Within HSE, CaSc2TiP4 [P2/m] is found to have a theoretical band gap of 0.00 eV.

hexagonal close-packed Lu (ε = +1.5% along [11-20], all other strain components zero) was studied in HSE, where its density of states within about 0.2 eV of the Fermi level equals 1.560 states/eV per atom, its mean Fermi velocity equals 3.148 10⁵ m/s, its energy relative to the unstrained cell equals 1.645 meV/atom and its uniaxial stress, positive in tension equals 1.120 GPa.

Within OFR2, orthorhombic AlMoIrRh [Pmmm] is found to have a formation energy of -0.28 eV/atom.

monoclinic PbGaF5 [C2/c] was studied in GGA-PBEsol, where its onset of strong absorption (10 per μm) equals 5.146 eV, its reflectance at 589 nm equals 6.553 %, its refractive index at 589 nm equals 1.688, its extinction coefficient at 589 nm equals 0.000, its refractive index at 193 nm equals 2.043 and its extinction coefficient at 193 nm equals 0.463.

rhombohedral GeBi2Te4 [R-3m] (R-3m atomic arrangement with 20% mixed pairs) was studied in r²SCAN+rVV10, where its volume equals 32.7 Å³/atom.

Within HSE, orthorhombic Ga2In2B2AsSb5 [Pmm2] (at a pressure of 1.5 GPa) is found to have a theoretical band gap of 0.44 eV.

orthorhombic ordered ScTe0.75Se0.25 [Cmmm] (Imma atomic arrangement with 42% mixed pairs) was studied in r²SCAN, where its density of states within about 0.4 eV of the Fermi level equals 0.610 states/eV per atom and its energy relative to the Cmmm order equals -0.005 meV/atom.

CdNi5 [Cmmm] was studied in r²SCAN (remark: doubtful), where its formation energy equals 0.11 eV/atom.

Mg2In2O5 [P63/mmc] was studied in HSE, where its theoretical smallest direct gap equals 3.148 eV, its hole mass (harmonic mean over directions) equals 3.139 m_e and its median energy of the optical transitions equals 9.868 eV.

Within HSE, tetragonal Y2Pd3ZnSi4 [P-4m2] ((001) biaxial strain, ε = -1%) is found to have a theoretical band gap of 0.00 eV.

Within GGA-PBEsol, NbMo3CN3 [P3m1] (+2.4% biaxial strain in the (0001) plane) is found to have a volume of 10.5 Å³/atom.

Within GGA-PBEsol, orthorhombic BaSr2FeO5 [Immm] (AFM stacking of FM (110) layers) is found to have a density of 5.822 g/cm³ and a mean distance to the nearest neighbour of 2.138 Å.